formula & space group & case & method & bulk modulus [GPa] \\
\hline
Mn₄FePtCo₄ & P4mm, #99 & - & PBEsol & 219 \\
Y₂Hf₃N₄ & P3̄m1, #164 & - & PET-OMat-S (machine-learned potential) & 178 \\
CoPt & Pnma, #62 & - & MACE-MPA-0 (machine-learned potential) & 231 \\
Mn3CuPtNi7 & Pmmm & - & PET-OMat-S (machine-learned potential) & 167 \\
MnPtNi₂ & P4/mmm, #123 & - & PBEsol & 215 \\
BaMgAuSi₂ & I4̄m2, #119 & - & r²SCAN & 69 \\
Cu₃Ir₄ & I4/mmm, #139 & - & MACE-MPA-0 (machine-learned potential) & 230 \\
TaSiSe₂ & P6₃/mmc, #194 & - & PBEsol & 75 \\
Cd₃Hg₂Se₄Te & Imm2, #44 & - & SevenNet-l3i5+D3(BJ) (machine-learned potential) & 45 \\
Fe₂NiAlC & P4/mmm, #123 & - & PET-OMat-S (machine-learned potential) & 199 \\
KH₂OCl & Pmma, #51 & - & PBEsol & 18 \\
Hf₃V₄N₇ & C2/m, #12 & - & r²SCAN & 259 \\
BaSrPBr & R3m & - & PBEsol & 31 \\
Cd2HfZrN4 & P2/m & - & PET-MAD-S 1.6 (machine-learned potential) & 186 \\
CuTa₄W₅ & P4/mmm, #123 & - & PET-OMAD-S (machine-learned potential) & 233 \\
BaCd₂ & Cmmm, #65 & lattice fixed to that of BaAg₂ & PBEsol & 41 \\
Lu₂SbO₂ & I4/mmm, #139 & - & PBEsol & 84 \\
MnFe & Cmmm & - & MEAM (force field) & 146 \\
Be₂Ag₄SiGeSe₈ & Amm2, #38 & - & PET-MAD-S 1.6 (machine-learned potential) & 56 \\
C₁₂H₈N₂Te₄ & P1̄, #2 & - & r²SCAN+D3(BJ) & 19 \\
Lu₃Pb₇ & Cmmm, #65 & - & PBEsol & 58 \\
LaSeO & Cmce, #64 & - & MACE-MPA-0 (machine-learned potential) & 87 \\
Ti₃TaMg₂C₂ & P3m1, #156 & - & r²SCAN & 110 \\
YNiSi & I4₁md, #109 & - & SevenNet-0 (machine-learned potential) & 100 \\
Mg₂NiCu & Fm3̄m, #225 & - & HSE12s & 77 \\
LaReIn₅ & P4/mmm, #123 & - & MACE-MPA-0 (machine-learned potential) & 65 \\
ScSiS₃ & P3̄1m, #162 & - & r²SCAN+D3(BJ) & 35 \\
Bi3In3ZrTe8 & R-3m & - & r²SCAN & 29 \\
Ag8Ga & I4/mmm & - & PBEsol & 116 \\
ordered AlP₀.₈As₀.₂ & R3̄m, #166 & - & PBEsol & 104 \\
Ni₂In₃Bi & Fmm2, #42 & - & PET-OMat-S (machine-learned potential) & 72 \\
TaTiAlMo₅ & I4mm, #107 & - & PET-OMat-S (machine-learned potential) & 193 \\